Computed values

When Pb<sub>4</sub>SbAsBr<sub>2</sub> (space group I-4m2, #119) ((001) plane strained biaxially by +1.5%) is calculated with MS0, the energy relative to the unstrained structure is 3.723 meV atom⁻¹ and the direction-averaged in-plane stress σ<sub>ip</sub> (positive for tension) is 1.266 GPa.
When Mg3NbAu4 (space group P4/mmm) (+2% biaxial strain in the (001) plane) is calculated with MS-PBEl, the energy relative to the unstrained structure is 3.691 meV atom⁻¹ and the direction-averaged in-plane stress σ<sub>ip</sub> (positive for tension) is 1.380 GPa.
When Co<sub>2</sub>PdFe<sub>4</sub> (space group I4mm, #107) ((110) plane strained biaxially by +0.8%) is calculated with MACE-MPA-0 (machine-learned potential), the energy relative to the unstrained structure is 1.638 meV atom⁻¹ and the direction-averaged in-plane stress σ<sub>ip</sub> (positive for tension) is 2.611 GPa.
We ran EAM (force field) on TiAu<sub>4</sub> (space group I4/m, #87) ((001) plane strained biaxially by +1%) and found that its energy relative to the unstrained structure is 0.655 meV atom⁻¹ and its direction-averaged in-plane stress σ<sub>ip</sub> (positive for tension) is 0.564 GPa.
When Mn<sub>3</sub>Rh (space group P-4m2, #115) (shear strain of +3.6% between the [001] and [110] directions) is calculated with MACE-MPA-0 (machine-learned potential) (remark: doubtful), the energy relative to the unstrained structure is 6.733 meV atom⁻¹ and the shearing stress is 4.690 GPa.
When CoIn<sub>3</sub> (space group P4<sub>2</sub>/mnm, #136) (under uniaxial strain of +1.5% in the [110] direction) is calculated with DFT (PBEsol), the energy relative to the unstrained structure is 1.729 meV atom⁻¹ and the tension-positive uniaxial stress is 1.870 GPa.
We ran MACE-MPA-0+D3(BJ) (machine-learned potential) on In5Ga3Se7S (space group P3m1) (+2.4% biaxial strain in the (0001) plane) and found that its energy relative to the unstrained structure is 9.065 meV atom⁻¹ and its direction-averaged in-plane stress σ<sub>ip</sub> (positive for tension) is 2.074 GPa.
When SnTeS<sub>4</sub> (space group P2/m, #10) (shear strain of +3% between the [100] and [010] directions) is calculated with r²SCAN+D3(BJ), the energy relative to the unstrained structure is 0.614 meV atom⁻¹ and the shearing stress is 0.273 GPa.
When TiMo<sub>3</sub> (space group Fm-3m, #225) ((111) biaxial strain, ε<sub>∥</sub> = +3%, ε<sub>⊥</sub> = 0) is calculated with EAM (force field), the energy relative to the unstrained structure is 40.22 meV atom⁻¹ and the direction-averaged in-plane stress σ<sub>ip</sub> (positive for tension) is 12.42 GPa.
When ordered Sn<sub>0.5</sub>Ge<sub>0.5</sub>Se (space group C2/m, #12) (under uniaxial strain of +1% in the [0001] direction) is calculated with TM, the energy relative to the unstrained structure is 0.415 meV atom⁻¹ and the tension-positive uniaxial stress is 0.549 GPa.
We ran MACE-MPA-0 (machine-learned potential) on Y6NbSe12 (space group R-3) (-3% biaxial strain in the (0001) plane) and found that its energy relative to the unstrained structure is 11.29 meV atom⁻¹ and its direction-averaged in-plane stress σ<sub>ip</sub> (positive for tension) is -2.272 GPa.
When LaYScGaC (space group Pmmm, #47) ((001) plane strained biaxially by +1.6%) is calculated with PET-OMat-S (machine-learned potential), the energy relative to the unstrained structure is 5.540 meV atom⁻¹ and the direction-averaged in-plane stress σ<sub>ip</sub> (positive for tension) is 2.385 GPa.